{"formula": "trigonal ordered Hf₀.₅Zr₀.₅Se₂", "sg": "P3̄m1", "case": "+1% isotropic strain within the (0001) plane", "xc": "PET-OMAD-S+D3(BJ) (machine-learned potential)", "energy relative to the unstrained structure [meV per atom]": 1.686, "half-trace of the in-plane stress tensor (compression negative) [GPa]": 1.196}
{"formula": "tetragonal NbAlSr₃O₇", "sg": "I4mm", "case": "+0.5% isotropic strain within the (001) plane", "xc": "rSCAN", "remark": "doubtful: it includes the strain energy of another functional's geometry", "energy relative to the unstrained structure [meV per atom]": -1.283}
{"formula": "orthorhombic Al₂SiO₅", "sg": "Pnnm", "case": "uniaxially strained by +4.5% along [001]", "xc": "GGA-PBEsol", "energy relative to the unstrained structure [meV per atom]": 17.14, "σ_uniaxial (tensile > 0) [GPa]": 11.32}
{"formula": "rhombohedral AlH₃ (aluminium hydride)", "sg": "R3̄c", "case": "-1.5% isotropic strain within the (101̄0) plane", "xc": "GGA-PBE", "energy relative to the unstrained structure [meV per atom]": 1.326, "half-trace of the in-plane stress tensor (compression negative) [GPa]": -1.693}
{"formula": "GeSi2O6", "sg": "C2", "case": "+1.5% uniaxial strain along [010], other dimensions held", "xc": "rigid-ion Morse (force field)", "energy relative to the unstrained structure [meV per atom]": 0.683, "σ_uniaxial (tensile > 0) [GPa]": 1.063}
{"formula": "WMoN2", "sg": "Imm2", "case": "+2% uniaxial strain along [100]", "xc": "PET-OMAD-S (machine-learned potential)", "energy relative to the unstrained structure [meV per atom]": 4.143, "σ_uniaxial (tensile > 0) [GPa]": 6.549}
{"formula": "orthorhombic ruthenium diboride", "case": "uniaxially strained by +1% along [001]", "xc": "MACE-MPA-0 (machine-learned potential)", "energy relative to the unstrained structure [meV per atom]": 1.642, "σ_uniaxial (tensile > 0) [GPa]": 5.838}
{"formula": "monoclinic ordered NiGe₀.₁₂₅Si₀.₈₇₅", "sg": "Pm", "case": "uniaxially strained by +4.5% along [100]", "xc": "r²SCAN", "remark": "doubtful", "energy relative to the unstrained structure [meV per atom]": 9.105}
{"formula": "orthorhombic ordered BaZr₀.₅Ti₀.₅O₃", "sg": "Pmm2", "case": "uniaxially strained by -1.6% along [100]", "xc": "rigid-ion Morse (force field)", "remark": "doubtful", "energy relative to the unstrained structure [meV per atom]": 3.038, "σ_uniaxial (tensile > 0) [GPa]": -4.506}
{"formula": "SrCu2O2", "sg": "I41/amd", "case": "+1% biaxial strain in the (001) plane", "xc": "PET-OMat-S (machine-learned potential)", "energy relative to the unstrained structure [meV per atom]": 0.792, "half-trace of the in-plane stress tensor (compression negative) [GPa]": 0.836}
{"formula": "hexagonal VTa₂N₃", "sg": "P6̄", "case": "+1.6% [11̄00] uniaxial strain, lateral dimensions fixed", "xc": "GGA-PBEsol", "energy relative to the unstrained structure [meV per atom]": 4.218, "σ_uniaxial (tensile > 0) [GPa]": 8.055}
{"formula": "HfGe2SiO8", "sg": "Pm", "case": "-1.6% biaxial strain in the (001) plane", "xc": "SevenNet-0 (machine-learned potential)", "energy relative to the unstrained structure [meV per atom]": 5.348, "half-trace of the in-plane stress tensor (compression negative) [GPa]": -5.309}